With HISS, we obtain for a nitrogen-on-oxygen substitution in rhombohedral perovskite LaAlO3 (net spin 0 μB at charge +3 and 1 μB at charge +2, in a metastable form at charge +3) (remark: a lower electronic state was found; one charge is never the lowest (negative U); such values missed their lab check) a reorganisation energy λ for q = +3, starting at the q = +2 equilibrium geometry of 1.88 eV.

With transition-state theory on r2SCAN+rVV10, we obtain for the reaction Si-O + NH3 → Si-NH2 + H-O of one molecule with one Si-O bond in CaMgSi2O6 in the amorphous state (at one 1.68 Å bond picked as typical, with the attacked Si bonded to 4 O, and the leaving O to 2 Si and 1 Ca at angles of 89° and 124° to the bond) (remark: not checked against measurements; a learned potential made the glass; other bonds change too; the highest of 2 saddles; includes the molecule's move from another atom, where it may react more easily; rough, as the saddle's unstable mode wasn't resolved; no tunnelling or back reaction) a log10 of the frequency factor in s⁻¹ at 25 °C, zero-point term included of 13.1, a log10 of the frequency factor in s⁻¹ at 400 °C, zero-point term included of 12.9 and a log10 of the frequency factor in s⁻¹ at 900 °C, zero-point term included of 12.8.

Calculations on adsorbed CH2CH → adsorbed CH2C + adsorbed H on θ-CuAl2(101) with Al/Cu termination with rev-vdW-DF2 (remark: the surface itself rearranges) yield a breaking C-H bond distance at the TS of 1.64 angstrom, a ν_imag of the transition state (magnitude, slab frozen) of 1189 1/cm, a transition-state net Bader charge of the adsorbate of -1.45 e and a ZPE correction to E_a,fwd of -0.20 eV.

With rev-vdW-DF2//r2SCAN+rVV10, we obtain for the reaction H2S(g) → S(surface) + H2(g) on initially clean Ru(10-10) after adsorption of 2.2 S atoms per nm² (0.92 nm² cell) (remark: r2SCAN+rVV10 missed its lab check; r2SCAN+rVV10's magnetism here may be an artefact) a mean energy of reaction for building up this coverage from zero of -2.83 eV.

With DD-r2SCAN + one-dimensional multiphonon theory with HSE06 coupling, we obtain for a carbon-on-oxygen substitution in wurtzite ZnO [P63mc, no. 186] (net spin 0 μB at charge +4 and 1 μB at charge +3) (remark: the same atoms are lower as another defect; one charge is never the lowest (negative U); an unsure charge correction; from an extrapolated curve; near or past the s-wave limit, so it only shows fast capture; such values missed their lab check badly, and real capture can be far faster) a direct nonradiative multiphonon electron capture cross section at T = 300 K, initial charge state +4 of 1.8e-12 cm².

Calculations on Li/Ta co-doped rocksalt AlN with 4.17% Li and 4.17% Ta on the cation sites (stress-free, one quasi-random Al44Li2Ta2N48 cell) with r2SCAN+rVV10 yield an average QTAIM atomic charge of Al of 2.54 e, an average QTAIM atomic charge of Ta of 2.67 e, an average QTAIM atomic charge of Li of 0.88 e and an average QTAIM atomic charge of N of -2.48 e.

Calculations on Si on B's site next to a vacancy of N in h-BN [P63/mmc] (at the measured lattice, charge +1, spin 1/2, about C2 symmetry, nucleus: Si with 2 N at 1.71 Å, part of the defect, 2.21 Å from the atom with the most spin) with r2SCAN on HSE06 geometries (remark: the isotropic part lacks core polarization) yield an isotropic part of the ²⁹Si hyperfine tensor of 112 MHz and an anisotropic ²⁹Si hyperfine constant b (A∥ = a + 2b) of -22.8 MHz.

Calculations on Si on Hf's site next to Zr on Hf's site in monoclinic HfO2 [P21/c] (charge -1, spin 1/2, about C1 symmetry) with HSE06 yield a total spin-up minus spin-down population of the Hf atoms of 0.04 electrons, a total spin-up minus spin-down population of the O atoms of 0.35 electrons, a total spin-up minus spin-down population of the Si atoms of 0.61 electrons and a total spin-up minus spin-down population of the Zr atoms of 0.01 electrons.

With r2SCAN, we obtain for a gold interstitial defect in HfZrO4 [P21, no. 4] (an ordered alloy) a minimum Au–O interatomic distance in charge state +4 of 1.96 angstrom, a minimum Au–O interatomic distance in charge state +3 of 1.96 angstrom, a minimum Au–O interatomic distance in charge state +1 of 2.10 angstrom and a minimum Au–O interatomic distance in charge state -1 of 2.43 angstrom.

With HSE06-D3//r2SCAN+rVV10, we obtain for N* on Ge(100)-(2×1) (1 SH + 1 H per dimer, all SH on the same side of the row) (coverage 0.78 per nm²) (remark: not checked against measurements; at best metastable, as a reacted form is lower in r2SCAN+rVV10; a bond of the surface opens) a ΔE_ads (negative means binding) of -3.25 eV and an adsorption energy using one-half the total energy of free N2 as the zero of 1.66 eV.

With LAK on r2SCAN geometries, we obtain for an O atom (bonded to 2 Ga and 2 Zn; to 1 In and 2 Ga without the defect; 2.35 Å from the defect) at interstitial H (charge -1; as H on metal; nearest metals In at 1.8 Å, Ga at 1.9 Å, Ga at 2.7 Å, Ga at 3.2 Å and In at 3.2 Å) in In-Ga-Zn oxide (amorphous, 2:1:1 metal atomic ratio) (remark: such values missed their lab check; a learned potential made the glass; the structure isn't a minimum in HSE06; usually not the lowest form at this charge; includes a lasting rearrangement of the glass) a ¹⁷O quadrupole coupling constant (C_Q) of -2.02 MHz.

With r2SCAN ΔSCF on r2SCAN+rVV10 geometries, we obtain for a C atom (in C4F5; bonded to 2 F and C; C-F 1.31 Å, C-C 1.33 Å) of reacted hexafluorobutadiene (split into C4F5 (on Si) and F (on Si)) on Si(100)-(2×1) with the dangling bond of every dimer atom saturated by one F (coverage 0.85 per nm²) (remark: not checked against measurements; other products may be lower) a ΔBE(C 1s) vs. C bonded to 2 F and C in C4F6(g) of -1.23 eV, a C 1s BE shift due to initial-state effects (ref. C bound to 2 F and C in C4F6 vapour) of 0.31 eV and a core-hole screening contribution to the C 1s binding energy shift with respect to C bound to 2 F and another C in gaseous C4F6 of -1.54 eV.

Calculations on an A-step kink (close-packed edge, square microfacet) on (111) terraces of Al [Fm-3m, no. 225] (unreconstructed, from the vicinal (9 7 13) surface with kinks 7.1 Å apart and terraces 9.5 Å wide, mean over the Al atoms with 10 neighbours within 3.41 Å) with PBEsol yield an atomic shift from the bulk-truncated position perpendicular to the vicinal plane (positive toward the vacuum) of 0.16 angstrom and a mean bond strain with respect to the bulk crystal of 0.9 %.

Calculations on the ligand transfer O* + CF4 → O-CF3* + F*, which hands F to a top In atom (originally bonded to 5 O) on clean bixbyite In2O3(111) (1.78 nm² cell) with RPBE//r2SCAN+rVV10 (remark: not checked against measurements; the ligand ends on another atom) yield a reaction energy from the separated reactants to the product of -1.08 eV.

Calculations on a Ga atom (bonded to 4 O; 3.95 Å from the defect) at an O vacancy holding one H (charge -1; as H on metal; the missing O was bonded to 2 In and 1 Ga; nearest metals Ga at 1.9 Å, In at 2.3 Å, In at 2.5 Å, In at 3.6 Å and Ga at 3.7 Å) in amorphous ternary oxide containing indium and gallium in a mole ratio of 1 to 1 with r2SCAN (remark: not checked against measurements; a learned potential made the glass; it may ionize in a larger cell; metals trap two of the electrons, and in HSE06 such forms are almost never as stable as charge +1; without the cell's charged background, about 0.2 eV higher per unit of positive charge; with the core hole its sign may differ) yield a Ga 1s BE shift (initial state only) vs. mean Ga BE of the defect-free film of 0.07 eV and a defect-induced initial-state shift in the Ga 1s binding energy of the same atom of -0.11 eV.

Calculations on a defect pair of an aluminum-on-titanium substitution and a vacant oxygen site in tetragonal SrTiO3 [I4/mcm, no. 140] (charge +2, spin 1/2, on the O site with 4 Sr and 2 Ti at a mean 2.49 Å, about C1 symmetry, nucleus: Sr with 12 O at 2.65 to 2.91 Å, 2.79 Å from the atom with the most spin) with HSE06 (remark: some of the distortion may be the host's own; the isotropic part lacks core polarization) yield an isotropic ⁸⁷Sr hyperfine coupling constant of 4.06 MHz and a b(⁸⁷Sr) (hyperfine convention A∥ = a + 2b) of 0.25 MHz.

With HSE06, we obtain for a cobalt-on-yttrium substitution in cubic Y2O3 [Ia-3, no. 206] (on the Y site with 6 O neighbours at a mean 2.28 Å, net spin 5 μB at charge +3 and 6 μB at charge +2) (remark: the same atoms are lower as another defect; may be a broken-symmetry spin state; the spin is unsure; from an extrapolated curve; such values missed their lab check) a reorganisation energy λ for q = +3, starting at the q = +2 equilibrium geometry of 1.15 eV and a S_HR in charge state +3, from the geometry of charge state +2 of 32.

Calculations on HfO2:Pr (18.8 cat%) in the monoclinic P21/c phase with compensating V_O on 4.69% of sites (stress-free, one quasi-random Hf26Pr6O61 cell) with HSE06 (remark: not checked against measurements) yield a pseudocubic short-axis length of 5.227 angstrom, an intermediate-length cell edge in the pseudocubic setting of 5.257 angstrom and a pseudocubic long-axis length of 5.358 angstrom.

With HSE06, we obtain for an iridium-on-titanium substitution in rutile (TiO2) (charge +1, spin 1, about D2h symmetry, nucleus: O with 3 Ti at 1.94 to 1.97 Å, 4.08 Å from the atom with the most spin, mean of 8 alike) a ¹⁷O HFC principal value A_ii (lowest in magnitude) of 0.01 MHz, a ¹⁷O A-tensor eigenvalue of intermediate magnitude of 0.07 MHz, an oxygen-17 hyperfine interaction tensor eigenvalue farthest from zero of -1.30 MHz and a core-polarisation term of the isotropic ¹⁷O HFCC of 0.27 MHz.

Calculations on H3PO4-mediated hydrolytic rupture of the Si-H bond in Si(OSiH3)2(SiH3)-H (aq), a cluster model of the native oxide on Si (3 further explicit waters, etchant at 1 mol/L, associative path) with B3LYP-D4/C-PCM (remark: this method missed its lab check) yield a ΔG(lower → upper point) at T = 25 °C using the barrier-determining pair from ωB97M-V of 110.4 kJ/mol.

Calculations on a surface Co atom (bonded to H and 9 Co, and to B of the adsorbate; 0.1 Å above the adsorbate-free surface's top heavy atom; one of 2 alike) beside the adsorbed product of the step BH3 → BH2* + H* on bare Co(0001) (coverage 1.19 per nm²) with RPBE ΔSCF on r2SCAN+rVV10 geometries (remark: its lab check passed, but had no case like this; the product may have lower forms; about the mean of a spin-split line) yield a Co 2p3/2 binding energy shift relative to the substrate peak of -0.09 eV.

Calculations on the dissociation of gaseous LaCl3(CO) into LaCl3 and CO with PBE0-D3(BJ)//ωB97X-D3(BJ) (remark: not checked against measurements) yield a BDE at 0 K of 0.48 eV.

Calculations on interstitial F at the perfect screw dislocation in GaAs [F-43m, no. 216] (Burgers vector 1/2⟨110⟩, line along ⟨110⟩, core structure: glide set, reconstructed with a double period, one defect per 16.0 Å of line) with dielectric-dependent r2SCAN hybrid on r2SCAN geometries (remark: the same calculation in r2SCAN missed its lab check in Si) yield an E_b to the dislocation (E_b > 0 attractive), E_F at midgap, q_core = +1, q_bulk = -1 of 1.91 eV.

With r2SCAN+rVV10, we obtain for an α-In2Se3-type monolayer of GaInSeTe2 (Te-Ga-Se-In-Te from the bottom) (the polar form is the one with its fourfold metal below, in the reversed form with its fourfold metal above, on the polar form's lattice) (remark: not checked against measurements; the reversed form is unstable) an E_v relative to the top-surface vacuum level (maximum at k = 0.32 × ΓM from Γ) of -5.106 eV and a conduction band minimum at M relative to the top vacuum level of -4.088 eV.

With rev-vdW-DF2, we obtain for solid Ir(C8H13O3)3 (C8H13O3 has SMILES CC([O-])=CC(=O)OC(C)(C)C) (molecular crystal, space group P21/c, 4 formula units per primitive cell, hypothetical packing copied from the Fe analogue) a ⟨Ir–O⟩ of 2.024 angstrom, a closest intermolecular H···H contact of 2.02 angstrom, a shortest non-bonded O...H distance between molecules of 2.48 angstrom and a shortest non-bonded C...H distance between molecules of 2.76 angstrom.

With rev-vdW-DF2//r2SCAN+rVV10, we obtain for the reaction O-Ti(NMe2)3* + H2O → O-Ti(NMe2)2(OH)* + HNMe2 (co-reactant's ligand exchange; following O-H* + Ti(NMe2)4 → O-Ti(NMe2)3* + HNMe2; the grafted Ti is bonded to two O and one OH of the surface) on hydroxylated monoclinic ZrO2(001), with 7.5 bridging OH per nm² (1.07 nm² cell) (remark: r2SCAN+rVV10 missed its lab check on barriers; a higher saddle may lie on the way; a lower path may exist; the barrier may be largely the molecule's release from another site) a reaction barrier with respect to the adsorbed initial state of 1.65 eV, a relative energy of the TS (separated reactants = 0) of 0.86 eV and an E_a,rev (from adsorbed products) of 2.39 eV.

Calculations on [Te(C4H4O6)(OH)2] in aqueous solution (seesaw, singlet, ligand bound by 1 alcohol O and 1 carboxyl O, protonated at alcohol O and carboxyl O; ligand, in any protonation state: L-tartrate) with ωB97M-V/SMD//B3LYP-D4 with no outer waters yield a Wiberg index of the Te–O_alc bond to the ligand of 0.70, a Wiberg bond index between Te and the carboxyl O of the ligand of 0.38, a smallest Te–O(hydroxide) Wiberg bond index (WBI) of 0.71 and a highest Wiberg bond index (WBI) between Te and a hydroxide ligand of 0.74.

With r2SCAN, we obtain for diffusion of the pair of substitutional Si and a vacancy on Ta sites along the Σ7 (21-30) twin boundary in WC-type TaN (remark: not checked against measurements; not relaxed in its magnetic state) a lowest-direction migration energy relative to bulk of -0.01 eV and a migration barrier in the easiest direction minus the bulk's, plus the segregation energy of -1.64 eV.

Calculations on antisite indium on the phosphorus sublattice in cubic InP [F-43m, no. 216] (net spin 2 μB at charge 0 and 1 μB at charge -1) with HSE06 + one-dimensional multiphonon theory (remark: from an extrapolated curve; other routes probably dominate; such values missed their lab check badly, and real capture can be far faster) yield a direct nonradiative multiphonon electron capture cross section at T = 300 K, initial charge state 0 of 4e-19 cm², a direct nonradiative multiphonon electron capture cross section at T = 150 K, initial charge state 0 of 5.8e-19 cm², a direct nonradiative multiphonon electron capture cross section at T = 450 K, initial charge state 0 of 3e-19 cm², a direct multiphonon rate coefficient for electron capture at T = 300 K into the defect with initial charge q = 0 of 1.7e-11 cm³/s, an apparent activation energy for thermally activated electron capture, from σ_n(T) near 300 K, capture at charge 0 of -0.02 eV and a direct MPE hole capture cross section at 300 K (initial charge -1) of 5.4e-22 cm².

With rev-vdW-DF2, we obtain for adsorbed [Al(N(CH3)2)2(acac)] on the aluminum/ruthenium-terminated (110) surface of RuAl (acac: acetylacetonate) a nearest-neighbour Al_ads–Ru_surf distance of 2.52 angstrom, a shortest Al_ads–Al_surf distance of 2.70 angstrom, a nearest-neighbour C_ads–Ru_surf distance of 2.19 angstrom, a nearest-neighbour O_ads–Al_surf distance of 1.92 angstrom, a nearest-neighbour O_ads–Ru_surf distance of 2.21 angstrom and a nearest-neighbour N_ads–Ru_surf distance of 2.30 angstrom.

Calculations on the reaction intermediate for cleavage of the Sc–O bond in Sc(OH)F(H2O)-OSc(OH)2(H2O) (Sc2O3 cluster model) by HCl in aqueous solution (3 further explicit waters, etchant at 1 mol/L, its parts already together, a path on which the metal first binds the new group; at this point: with the bond whole and a new group other than water on the metal) with B3LYP-D4/C-PCM yield an internuclear distance of the scissile Sc–O bond to the leaving group of 2.105 angstrom, an interatomic distance between Sc and Cl in the new bond of 2.527 angstrom and an angle between the newly formed bond and the leaving-group bond of 168 deg.

Calculations on [Ca(C3H2O4)(H2O)7] = [Ca(C3H2O4)(OH)(H2O)5]⁻ + H2O + H⁺ in water (ligand, in any protonation state: malonate) with ωB97M-V/SMD//B3LYP-D4 with 12 explicit outer waters (remark: this method missed its lab check; the method's mean absolute error on like measurements is 1.6 log units) yield a −log K_a at 25 °C of 13.0 and a ΔG° of reaction at 25 °C of 74.0 kJ/mol.